| Crystal | Symmetry | System | Theory | Remark | Result |
|---|---|---|---|---|---|
| Ti₄CO | I4₁md, No. 109 | - | DFT-PBEsol | - | density of states within about 0.4 eV of the Fermi level 0.515 states/eV per atom |
| intermetallic TiRu₃Al₂ | Cmmm, No. 65 | - | PET-MAD-S 1.6 (machine-learned potential) | - | lowest optical phonon at the zone centre (negative if imaginary) 138.2 cm⁻¹ |
| calcium magnesium sulfide Ca₅MgS₆ | C2/m, No. 12 | (010) slab, 5.9 Å film | DFT-r2SCAN | - | surface energy 1.1 J/m2 |
| Pd3CuZn2 | P4/mmm | neutral Zn-on-Pd antisite (next to 4 Cu, 6 Pd and 4 Zn), 24-atom cell | DFT (LDA) | - | density of states within about 0.4 eV of the Fermi level 0.330 states/eV per atom |
| calcium lanthanum nitride Ca₂LaN₂ | R3̄m, No. 166 | neutral vacancy on the La sublattice, 35-atom cell, from the pure elements | PET-OMat-S (machine-learned potential) | doubtful: it includes the strain energy of another functional's geometry | formation energy 3.7 eV |
| magnesium aluminum boride Mg₃AlB₈ | P6/mmm, No. 191 | neutral Al-on-Mg antisite defect (site 1 of 2), 48-atom cell | PBEsol+D3 | - | density of states within about 0.4 eV of the Fermi level 0.174 states/eV per atom |
| lithium tin bromide LiSnBr₃ | - | neutral vacancy on the Li sublattice in a sheet, 20-atom cell | DFT-PBEsol | doubtful | net spin moment of the cell 0.320 μB; largest spin moment on one atom 0.040 μB |
| Y3IrRhPtZn3 | P3 | neutral Y vacancy, 27-atom cell, from the pure elements | PET-MAD-S 1.6 (machine-learned potential) | - | formation energy 3.8 eV |
| AlB2P2As | C2 | - | DFT-HSE06 | - | theoretical band gap 1.3 eV |
| potassium iridium sulfide KIrS₂ | R3̄m, No. 166 | - | mBEEF | - | mean electron effective mass 0.46 m_e |
| PtMn | P4/mmm | Sn substituting for Pt, 1 in 16 | DFT-PBEsol | doubtful: the run may have ended in a false, metastable or unconverged electronic or spin state | lattice constant a 2.735 Å; lattice constant c 3.755 Å; mean distance from the doped site to its 12 nearest neighbours 2.760 Å; change in volume per atom 1.102 % |
| titanium bismuth phosphide Ti₆Bi₂P | - | (101̄0)-oriented film, about 12 Å thick (on the ordered crystal's own axes) | DFT-r2SCAN | doubtful: the average over energy may be far from the value at the Fermi level itself, and can even change the other way | density of states within about 0.2 eV of the Fermi level 0.758 states/eV per atom |
| InAlPSb | R3m | (11-20) surface, 10.5 Å film | DFT-r2SCAN | - | mean distance to the nearest neighbour 2.537 Å; distance between the film's outermost nuclei 9.964 Å; shortest distance between two atoms 2.304 Å |
| intermetallic TaCoRu | Imma, No. 74 | - | PET-OMat-S (machine-learned potential) | doubtful: the cell and its end members may not have kept one structure | energy of mixing from TaCo2 and TaRu2 in the Fd-3m structure -13.08 meV/atom |
| manganese gallium selenide Mn₂Ga₂Se₅ | P3̄m1, No. 164 | isolated sheet, 1 layer | r2SCAN+rVV10 | not the ground state; doubtful | spin polarisation near the Fermi level 72.37 % |
| Sn4Ge4Se3STe4 | Cm | - | r2SCAN+rVV10 | - | theoretical band gap 0.6 eV |